{"compound": "single Mo adatom on the Cu(111) surface whose outermost layer is one-quarter Mn", "method": "transition-state theory on PBEsol", "remark": "not checked against measurements; a lower route may have been missed; functionals disagree on its spin; the added element's arrangement is assumed", "hopping rate per path in the easiest direction at 25 °C [s⁻¹]": 2.5e-08, "hopping rate per path in the easiest direction at 100 °C [s⁻¹]": 0.00028, "hopping rate per path in the easiest direction at 250 °C [s⁻¹]": 12, "hopping rate per path in the easiest direction at 400 °C [s⁻¹]": 4400}